tetragonal CaIr$_{4}$Sn$_{6}$ (space group I$\bar{4}$2m, No. 121) by r2SCAN → shear modulus μ 63.8 GPa, Young's modulus E 165 GPa, ν 0.29, mass density 10.7 g/cm3, bulk modulus (K) 132 GPa, universal anisotropy index (5G_V/G$_{R}$ + K$_{V}$/K$_{R}$ − 6) 0.62
tetragonal La$_{2}$Rh$_{4}$SnAs$_{3}$ (space group P$\bar{4}$m2, No. 115) by r2SCAN → 5d orbital population per La atom (occupied states) 2.1, E$_{F}$-referenced center of mass of the occupied La 5d partial DOS -2.67 eV, 4f orbital population per La atom (occupied states) 0.2, E$_{F}$-referenced center of mass of the occupied La 4f partial DOS -1.97 eV, 4d orbital population per Rh atom (occupied states) 8.3, E$_{F}$-referenced center of mass of the occupied Rh 4d partial DOS -2.77 eV
orthorhombic KZnScS$_{3}$ (space group Cmcm, No. 63) by r2SCAN → avg. Bader vol. (K) 21.3 Å3, avg. Bader vol. (Zn) 12.2 Å3, avg. Bader vol. (Sc) 10.2 Å3, avg. Bader vol. (S) 30.7 Å3
monoclinic Y$_{4}$Au$_{2}$In$_{5}$ (space group P2/m, No. 10) by r2SCAN → volume 24.9 Å3/atom
cubic K$_{4}$Mg$_{3}$MnF$_{12}$ (space group Im$\bar{3}$m, No. 229) by HSE06 → theoretical band-gap energy 6.00 eV
KNaIn2Br8 (space group I-4m2) by r2SCAN+rVV10 → DOS effective mass m$_{d}$* of the conduction band 0.42 m0, effective density of states for electrons at T = 300 K 6.8e+18 cm⁻³, energy separation to the next conduction band 0.97 eV, hole effective mass 3.9 m0, valence band DOS mass 9.1 m0, 300 K effective density of valence-band states N$_{V}$ 6.9e+20 cm⁻³
rhombohedral Hf$_{3}$Fe$_{8}$Ge (space group R3m, No. 160) by r2SCAN → magnitude of the spin contribution to the hafnium magnetic moment in the presence of SOC 0.54 μB, magnitude of the spin contribution to the iron magnetic moment in the presence of SOC 2.46 μB, net spin magnetisation including spin-orbit coupling 15.97 μB per formula unit
Y5Pd2Pt (space group I4/mcm) by r2SCAN → DOS at the Fermi level (SOC included) 0.96 per eV per atom